monoclinic N₈Na₄TiU₃ [C2, no. 5] was studied in r2SCAN, where its separation of the two highest valence bands in the VBM spin channel equals 0.00 eV. rhombohedral FeO₃Y [R3̄c, no. 167] was studied in r²SCAN+U, where its separation of the two highest valence bands in the VBM spin channel equals 0.21 eV. Within r2SCAN, orthorhombic BaNi₂S₃ [Cmcm, no. 63] is found to have a separation of the two highest valence bands in the VBM spin channel of 0.08 eV. Tl2MnAs2S5 [Cmce] was studied in r2SCAN, where its separation of the two highest valence bands in the VBM spin channel equals 0.06 eV. Within r²SCAN+U, monoclinic Bi₄Fe₄O₁₅SrTi [Cm, no. 8] is found to have a separation of the two highest valence bands in the VBM spin channel of 0.12 eV. Within r²SCAN+rVV10, trigonal Br₆NaPuY [P3̄1c, no. 163] is found to have a separation of the two highest valence bands in the VBM spin channel of 0.00 eV. Within r²SCAN+U, monoclinic BaNiNpO₆ [C2, no. 5] is found to have a separation of the two highest valence bands in the VBM spin channel of 0.07 eV. Within r²SCAN+rVV10, Rb2PuI4Br2 [C2/m] is found to have a separation of the two highest valence bands in the VBM spin channel of 0.05 eV. olivine MgMnO₄Si was studied in r²SCAN+U, where its separation of the two highest valence bands in the VBM spin channel equals 0.00 eV. CsYScI6 [C2] was studied in r²SCAN+rVV10, where its separation of the two highest valence bands in the VBM spin channel equals 2.45 eV. orthorhombic B₃Eu₅FO₉ [Pnma, no. 62] was studied in r2SCAN, where its separation of the two highest valence bands in the VBM spin channel equals 0.00 eV. stannite-type Cu₂MnS₄Sn was studied in r2SCAN, where its separation of the two highest valence bands in the VBM spin channel equals 0.01 eV. rhombohedral Br₆In₂NaU [R3, no. 146] was studied in r²SCAN+U, where its separation of the two highest valence bands in the VBM spin channel equals 0.01 eV and its magnitude of the VBM offset between spin channels equals 1.47 eV. Within r2SCAN, Rb3WH7 [Fmm2] is found to have a separation of the two highest valence bands in the VBM spin channel of 0.00 eV. Ca2Ru3O8 [C2/m] was studied in r2SCAN, where its separation of the two highest valence bands in the VBM spin channel equals 0.02 eV. tetragonal INpO [P4/nmm, no. 129] was studied in r²SCAN+rVV10, where its separation of the two highest valence bands in the VBM spin channel equals 0.00 eV.